DFT results

## intragranular diffusion of Sn in bulk Rh
DFT (PBEsol) results
remark: the same calculation in r2SCAN missed its lab check
activation energy for migration of the Sn–vacancy pair on Rh sites: 2.06 eV